First-principles data

Formula & Symmetry & System & Functional & Remark & Result \\
\hline
V2Fe3Ni3 & Pmmm & - & PET-OMat-S (machine-learned potential) & - & G$_{VRH}$ 94.51 GPa; Hill-averaged Young's modulus 233.9 GPa; Poisson's ratio ν$_{H}$ in the Hill approximation 0.237; longitudinal wave velocity of the polycrystalline aggregate 5.808 km s⁻¹; S-wave velocity of the polycrystalline material 3.408 km s⁻¹; Θ$_{D}$ (elastic) 500.3 K \\
Ir$_{4}$P$_{4}$Se$_{3}$S & R3 & - & PET-OMat-S (machine-learned potential) & - & G$_{VRH}$ 118.0 GPa; Hill-averaged Young's modulus 289.7 GPa; elastic stiffness coefficient c$_{11}$ 321.3 GPa; elastic stiffness coefficient c$_{12}$ 86.13 GPa; elastic stiffness coefficient c$_{13}$ 117.2 GPa; elastic stiffness coefficient c$_{33}$ 312.1 GPa \\
ordered ZnS$_{0.25}$Se$_{0.25}$Te$_{0.5}$ & P-4m2, #115 & - & SevenNet-l3i5 (machine-learned potential) & - & G$_{VRH}$ 21.02 GPa; Hill-averaged Young's modulus 55.76 GPa; elastic stiffness coefficient c$_{11}$ 84.92 GPa; elastic stiffness coefficient c$_{12}$ 28.39 GPa; elastic stiffness coefficient c$_{13}$ 45.71 GPa; elastic stiffness coefficient c$_{33}$ 72.13 GPa \\
BaMn$_{2}$Si$_{2}$ & I4/mmm & - & MACE-MPA-0 (machine-learned potential) & doubtful: it relaxed to a cell whose proportions differ from the given one's by over 8% & G$_{VRH}$ 22.74 GPa; Hill-averaged Young's modulus 60.36 GPa; Poisson's ratio ν$_{H}$ in the Hill approximation 0.327; longitudinal wave velocity of the polycrystalline aggregate 4.236 km s⁻¹; S-wave velocity of the polycrystalline material 2.148 km s⁻¹; Θ$_{D}$ (elastic) 262.1 K \\
CoCu$_{3}$In$_{4}$ & P4/mmm & - & MACE-MPA-0 (machine-learned potential) & doubtful: it relaxed to a cell whose proportions differ from the given one's by over 8% & G$_{VRH}$ 10.80 GPa; Hill-averaged Young's modulus 31.09 GPa; elastic stiffness coefficient c$_{11}$ 93.54 GPa; elastic stiffness coefficient c$_{12}$ 85.67 GPa; elastic stiffness coefficient c$_{13}$ 82.71 GPa; elastic stiffness coefficient c$_{33}$ 89.38 GPa \\
Sr$_{2}$ZrPbO$_{6}$ & C2/m & - & SevenNet-0 (machine-learned potential) & - & G$_{VRH}$ 57.99 GPa; Hill-averaged Young's modulus 150.6 GPa; Poisson's ratio ν$_{H}$ in the Hill approximation 0.298; longitudinal wave velocity of the polycrystalline aggregate 5.629 km s⁻¹; S-wave velocity of the polycrystalline material 3.018 km s⁻¹; Θ$_{D}$ (elastic) 408.2 K \\
CSe2 & Cmce & at 4 GPa & r2SCAN+D3(BJ) & - & G$_{VRH}$ 9.92 GPa; Hill-averaged Young's modulus 26.52 GPa; Poisson's ratio ν$_{H}$ in the Hill approximation 0.337 \\
Ti$_{3}$Ir$_{2}$NiGa$_{2}$Al & Amm2 & - & SevenNet-0 (machine-learned potential) & - & G$_{VRH}$ 29.53 GPa; Hill-averaged Young's modulus 82.81 GPa; Poisson's ratio ν$_{H}$ in the Hill approximation 0.402; longitudinal wave velocity of the polycrystalline aggregate 4.390 km s⁻¹; S-wave velocity of the polycrystalline material 1.774 km s⁻¹; Θ$_{D}$ (elastic) 243.5 K \\